Computed values

We ran DFT-PBEsol on a neutral Ag monovacancy in tetragonal BaMgAg in I4/mmm, tetragonal (30-atom supercell, referenced to the pure elements) and found that its defect formation energy is 0.86 eV.
We ran DFT-PBEsol on neutral interstitial Mo in monoclinic Mo$_{3}$N$_{2}$ in C2/c, monoclinic (cell size N$_{atoms}$ = 30) and found that its density of states within about 0.4 eV of the Fermi level is 0.525 states/eV per atom.
When the (11$\bar{2}$0) surface plane of trigonal PdNiAuIn$_{2}$ in P3m1, trigonal (thickness t = 4.3 Å) is calculated with DFT-PBEsol, the work function is 4.46 eV.
We ran DFT-PBEsol on the (110) surface plane of tetragonal TiV$_{2}$ in I4/mmm, tetragonal (thickness t = 8.6 Å) and found that its surface energy is 2.35 J/m2.
When the (010) surface of BaAgF6 in C2/m (7.7 Å film) is calculated with DFT-r2SCAN, the work function is 7.98 eV.
When monoclinic Ti$_{2}$PtS$_{4}$Se$_{2}$ in Cm, monoclinic is calculated with MS-PBEl (remark: doubtful: it includes the strain energy of another functional's geometry), the energy of formation is -0.89 eV/atom.
When the (100) surface plane of tetragonal Ti$_{3}$Sn in I4/mmm, tetragonal (thickness t = 8.0 Å) is calculated with DFT-r2SCAN, the mean distance to the nearest neighbour is 2.797 Å, the distance between the film's outermost nuclei is 6.403 Å and the shortest distance between two atoms is 2.756 Å.
When hexagonal La$_{6}$GaSn$_{2}$ in P$\bar{6}$2m, hexagonal is calculated with PET-OMAD-S (machine-learned potential), the volume is 30.9 Å³/atom.
When Nb substituting for Ta in HfTaN in P4/nmm (1 in 8) is calculated with PET-OMAD-S (machine-learned potential), the substitution energy is 0.04 eV.
When the (101) surface plane of tetragonal Ag$_{2}$TeI$_{4}$ in I4/m, tetragonal (thickness t = 11.0 Å) is calculated with SCAN+rVV10 (remark: doubtful: it includes the strain energy of another functional's geometry), the surface energy is 0.15 J/m2.
We ran DFT-HSE06 on neutral interstitial Sr in tetragonal Sr$_{2}$Zn$_{4}$InAl$_{3}$ in P$\bar{4}$m2, tetragonal (30-atom supercell, referenced to the pure elements) (remark: doubtful: it includes the strain energy of another functional's geometry) and found that its defect formation energy is 3.58 eV.
When rhombohedral Cr$_{4}$GeSe$_{8}$ in R$\bar{3}$m, rhombohedral is calculated with PBEsol+DMFT, the largest lasting moment of a d shell in the paramagnet is 3.318 μB and the largest instantaneous moment of a d shell is 3.542 μB.
When a neutral Co monovacancy (next to 12 Co) in tetragonal Co$_{3}$Cu in P4/mmm, tetragonal (cell size N$_{atoms}$ = 32) is calculated with DFT-PBEsol, the density of states within about 0.4 eV of the Fermi level is 1.121 states/eV per atom, the spin polarisation near the Fermi level is -65.69 %, the net spin moment of the cell is 37.19 μB and the largest spin moment on one atom is 1.709 μB.
When substitutional Bi on the Hf site in monoclinic HfMo$_{2}$O$_{8}$ in C2/c, monoclinic (1-in-4 replacement) is calculated with vdW-DF2, the net spin moment of the cell is 0.979 μB and the largest spin moment on one atom is 0.170 μB.
When the (101) surface plane of tetragonal CaCo$_{2}$As$_{2}$ in I4/mmm, tetragonal (thickness t = 7.4 Å) is calculated with DFT-PBEsol, the calculated band gap is 0.00 eV.
We ran r²SCAN+D3(BJ)+SOC on the (101) surface plane of tetragonal La$_{9}$Ga$_{4}$ in I4/m, tetragonal (thickness t = 9.3 Å) and found that its work function is 2.50 eV.
We ran r²SCAN+SOC on the (10$\bar{1}$0) surface plane of rhombohedral Ta$_{2}$NbP$_{3}$ in R32, rhombohedral (thickness t = 9.9 Å) (remark: doubtful: it includes the strain energy of another functional's geometry) and found that its surface energy is 2.64 J/m2.
We ran DFT-PBEsol on the (110) surface plane of tetragonal Co$_{2}$NiGa$_{3}$ in P4/mmm, tetragonal (thickness t = 7.9 Å) and found that its calculated band gap is 0.00 eV.
We ran PET-OMAD-S (machine-learned potential) on neutral interstitial C in tetragonal SrRhNiGa$_{2}$ in I$\bar{4}$m2, tetragonal (25-atom supercell, referenced to the pure elements) and found that its defect formation energy is 2.03 eV.
When monoclinic Li$_{3}$AcAsP in C2/m, monoclinic is calculated with DFT-HSE06, the energy of formation is -1.12 eV/atom.
When monoclinic Cs$_{2}$Fe$_{2}$IBr$_{5}$ in Cm, monoclinic is calculated with SevenNet-l3i5 (machine-learned potential), the highest zone-centre vibration of the computed cell is 300.7 cm⁻¹.
When the (110) surface of TiRuRhAl in F-43m (10.6 Å film) is calculated with WC, the density of states within about 0.2 eV of the Fermi level is 0.520 states/eV per atom.
We ran rMS-RPBEl on substitutional In on the Al site in L21 TiMn$_{2}$Al (1-in-8 replacement) (remark: doubtful) and found that its density of states within about 0.4 eV of the Fermi level is 0.563 states/eV per atom, its spin polarisation near the Fermi level is -76.75 %, its net spin moment of the cell is 23.85 μB and its largest spin moment on one atom is 1.976 μB.
We ran r²SCAN+rVV10 on substitutional Fe on the Sn site in cubic SnS$_{2}$ in Fd$\bar{3}$m, cubic (Fe doping level: 6.25%) and found that its net spin moment of the cell is 2 μB and its largest spin moment on one atom is 2.108 μB.
When Nb3Ga2C in P4132 is calculated with PET-OMAD-S (machine-learned potential), the shear modulus (Hill average) is 93.98 GPa, the Young's modulus (Hill average) is 240.2 GPa, the elastic constant C11 is 276.1 GPa, the elastic constant C12 is 132.2 GPa, the elastic constant C44 is 112.3 GPa and the Poisson's ratio (Hill average) is 0.278.
When Ni9Si2Sb in P4/mmm is calculated with rVV10, the bulk modulus is 189 GPa.
When substitutional In on the Zn site (site 1 of 2) in rhombohedral Zn$_{2}$GeO$_{4}$ (1-in-12 replacement) is calculated with MACE-MPA-0 (machine-learned potential), the substitution energy is 0.47 eV.
We ran r²SCAN+rVV10 on Cu substituting for Ni (11-fold site) in Ni6HfGe4 in P-6m2 (1 in 18) and found that its substitution energy is 0.67 eV.
When tetragonal Zr$_{3}$MoRh$_{2}$ in P4/mmm, tetragonal is calculated with DFT (LDA), the density of states within about 0.4 eV of the Fermi level is 0.711 states/eV per atom.
When a thin (11$\bar{2}$0)-oriented layer of NbPtCu (approximately 9 Å thick) is calculated with DFT (LDA), the calculated band gap is 0.00 eV.
We ran DFT-r2SCAN on a neutral Cl monovacancy in rhombohedral K$_{5}$F$_{4}$Cl in R$\bar{3}$m, rhombohedral (cell size N$_{atoms}$ = 40) and found that its net spin moment of the cell is 1 μB and its largest spin moment on one atom is 0.017 μB.
When a neutral Mn-on-Co antisite in MnFe4Co in P3m1 (54-atom cell, from the pure elements) is calculated with PET-OMat-S (machine-learned potential), the defect formation energy is -0.18 eV.